Calculated properties

| Crystal | Space group | Method | Result |
|---|---|---|---|
| triclinic ZnGa2Se2S2 | P1 | r²SCAN | number of 3d electrons per zinc atom in filled states 10; centre of gravity of the occupied Zn 3d states with respect to the top of the valence band -6.27 eV; number of 4s electrons per gallium atom in filled states 1.0; centre of gravity of the occupied Ga 4s states with respect to the top of the valence band -7.31 eV; number of 4p electrons per gallium atom in filled states 1.7; number of 4p electrons per selenium atom in filled states 4.6 |
| tetragonal LaPt3P | P4mm | r²SCAN | number of 5d electrons per lanthanum atom in filled states 2.1; La 5d-band center vs. EF (occupied states) -3.47 eV; number of 4f electrons per lanthanum atom in filled states 0.2; La 4f-band center vs. EF (occupied states) -2.51 eV; number of 5d electrons per platinum atom in filled states 8.8; Pt 5d-band center vs. EF (occupied states) -3.78 eV |
| monoclinic HfTi2Au6 | C2/m | r²SCAN | number of 5d electrons per hafnium atom in filled states 3.1; Hf 5d-band center vs. EF (occupied states) -3.53 eV; number of 3d electrons per titanium atom in filled states 2.9; Ti 3d-band center vs. EF (occupied states) -1.91 eV; number of 5d electrons per gold atom in filled states 9.6; Au 5d-band center vs. EF (occupied states) -5.33 eV |
| tetragonal PtCu2Zn5 | I4/mmm | r²SCAN | number of 5d electrons per platinum atom in filled states 9.4; Pt 5d-band center vs. EF (occupied states) -3.76 eV; number of 3d electrons per copper atom in filled states 9.8; Cu 3d-band center vs. EF (occupied states) -3.50 eV; number of 3d electrons per zinc atom in filled states 10; Zn 3d-band center vs. EF (occupied states) -7.86 eV |